Computed values

cubic copper (space group Fm-3m), cleavage fracture on a (111) plane decorated with Rh_Cu substitutional defects, rhodium sheet concentration 4.52/nm², equivalent to 1 in every 4 primitive planar cells, neutral supercell, split at an interlayer distance of 2.06 Å by DFT-r2SCAN (remark: not checked against measurements) → W_sep(with Rh) − W_sep(pure) per Rh atom for rigid cleavage 0.17 eV, maximum traction under rigid separation 23.9 GPa, relative change in cohesive strength (peak traction) vs. the pure crystal 7.3 %
cubic aluminum (space group Fm-3m), cleavage fracture on a (111) plane decorated with Rh_Al substitutional defects, rhodium sheet concentration 3.63/nm², equivalent to 1 in every 4 primitive planar cells, neutral supercell, split at an interlayer distance of 2.30 Å by DFT-r2SCAN (remark: not checked against measurements) → W_sep(with Rh) − W_sep(pure) per Rh atom for rigid cleavage 0.37 eV, maximum traction under rigid separation 15.6 GPa, relative change in cohesive strength (peak traction) vs. the pure crystal 14.8 %